[PBE0] aluminum nitride, at a pressure of 20 GPa: theoretical smallest valence-to-conduction band gap at the same k-point = 7.065 eV; vs measured: AlN (hexagonal, P63mc) at ambient pressure: band gap 6.28 eV (0 K)